Computed values

compound; system; functional; remark; result
bare Ru(0001); "reaction Hf(OtBu)4 → Hf(OtBu)3* + OtBu* (Hf(OtBu)4 = tetrakis(tert-butoxo)hafnium) at a full inhibitor layer of butanal (bound by butanal → C4H7O* + ½ H2; 3.8 per nm²), less one molecule per cell,, 1.57 nm² cell, gas at 10 Pa"; transition-state theory on optB88-vdW//r2SCAN+rVV10; "not checked against measurements; an unconfirmed saddle; the inhibitors move aside, over an unknown barrier; the product can fall back, so it assumes a further step that takes 1 s; with estimated vibrations"; "log10 of net reaction events per site per second at 150 °C, disregarding competing reactions -16.9; log10 of net reaction events per site per second at 250 °C, disregarding competing reactions -14.1; log10 of net reaction events per site per second at 350 °C, disregarding competing reactions -12.8"
a-Si3N4 with 4.3 NH2/nm² and 4.3 NH/nm²; "reaction N-H* + Mo(MeCp)(CO)2(NO) → N-Mo(CO)2(NO)* + MeCpH (Mo(MeCp)(CO)2(NO) = dicarbonyl(methylcyclopentadienyl)(nitrosyl)molybdenum) at a full inhibitor layer of acetic acid (bound by AcOH + NH2* → C2H3O2* + NH3; 4.3 per nm²), less one molecule per cell,, supercell area 1.16 nm², p_gas = 10 Pa"; transition-state theory on r2SCAN+rVV10; "not checked against measurements; its edge-sharing tetrahedra may be unusually reactive; one patch of a glass that a learned potential made; the slab has a lower form; with estimated vibrations"; "log10 of net reaction events per site per second at 150 °C, disregarding competing reactions -18.8; log10 of net reaction events per site per second at 250 °C, disregarding competing reactions -15.7; log10 of net reaction events per site per second at 350 °C, disregarding competing reactions -13.5"
a-Al2O3 with an OH site density of 7.2 sites/nm²; "reaction O-H* + Hf(NMe2)4 → O-Hf(NMe2)3* + HNMe2 (Hf(NMe2)4 = tetrakis(dimethylamido)hafnium) at a full inhibitor layer of acetic acid (bound by AcOH + OH* → C2H3O2* + H2O; 5.4 per nm²), supercell area 1.11 nm², p_gas = 10 Pa"; transition-state theory on optB88-vdW//r2SCAN+rVV10; "not checked against measurements; a surface atom is drawn up, over an unknown barrier; one patch of a glass that a learned potential made; the reference layer relaxed to a lower form; the slab has a lower form; with estimated vibrations"; "log10 of net reaction events per site per second at 150 °C, disregarding competing reactions -16.8; log10 of net reaction events per site per second at 250 °C, disregarding competing reactions -14.6; log10 of net reaction events per site per second at 350 °C, disregarding competing reactions -13.1"
amorphous SiO2 with 4.1 OH per nm²; "reaction O-H* + RuO4 → O-RuO3(OH)* at a full inhibitor layer of butyltrihydroxysilane (bound by Si(nBu)(OH)3 + H* → SiC4H11O2* + H2O; 2.8 per nm²), less one molecule per cell,, 1.45 nm² cell, gas at 10 Pa"; transition-state theory on rev-vdW-DF2//r2SCAN+rVV10; "not checked against measurements; one patch of a glass that a learned potential made; the product can fall back, so it assumes a further step that takes 1 s; the slab has a lower form; with estimated vibrations"; "log10 of net reaction events per site per second at 150 °C, disregarding competing reactions -18.7; log10 of net reaction events per site per second at 250 °C, disregarding competing reactions -17.5; log10 of net reaction events per site per second at 350 °C, disregarding competing reactions -16.6"
bare W(110) slab; "reaction MoF6 → MoF5* + F* at a full inhibitor layer of butanethiol (bound by BuSH → C4H9* + S* + ½ H2; 2.7 per nm²), supercell area 1.48 nm², p_gas = 10 Pa"; transition-state theory on optB88-vdW//r2SCAN+rVV10; "not checked against measurements; a higher saddle may lie on the way; an unconfirmed saddle; its electronic state is in doubt; the inhibitors move aside, over an unknown barrier; the product can fall back, so it assumes a further step that takes 1 s; with estimated vibrations"; "log10 of net reaction events per site per second at 250 °C, disregarding competing reactions 2.2; log10 of net reaction events per site per second at 400 °C, disregarding competing reactions 1.7; log10 of net reaction events per site per second at 550 °C, disregarding competing reactions 0.8"
TiN(100) (clean surface); "reaction iPrOH → C3H7O* + H* (by C-H scission, with the H going to the surface's N; iPrOH = isopropanol), supercell area 1.16 nm², p_gas = 10 Pa"; transition-state theory on optB88-vdW//r2SCAN+rVV10; "r2SCAN+rVV10 missed its lab check on sticking probabilities; its electronic state is in doubt; the product can fall back, so it assumes a further step that takes 1 s; with estimated vibrations"; "log10 of net reaction events per site per second at 150 °C, disregarding competing reactions -15.6; log10 of net reaction events per site per second at 250 °C, disregarding competing reactions -15.1; log10 of net reaction events per site per second at 350 °C, disregarding competing reactions -14.7; log10 of net reaction events per site per second at 450 °C, disregarding competing reactions -14.4"
amorphous HfO2 with 6.7 OH per nm²; "reaction O-H* + HfCpCl3 → O-Hf(C5H5)Cl2* + HCl (HfCpCl3 = trichloro(cyclopentadienyl)hafnium) at a full inhibitor layer of bis(dimethylamino)dimethylsilane (bound by SiMe2(NMe2)2 + H* → SiC4H12N* + C2H7N; 1.7 per nm²), 1.19 nm² cell, gas at 10 Pa"; transition-state theory on rev-vdW-DF2//r2SCAN+rVV10; "not checked against measurements; from a constrained structure, not a true saddle; one patch of a glass that a learned potential made; with estimated vibrations"; "log10 of net reaction events per site per second at 150 °C, disregarding competing reactions -10.5; log10 of net reaction events per site per second at 250 °C, disregarding competing reactions -8.4; log10 of net reaction events per site per second at 350 °C, disregarding competing reactions -7.0"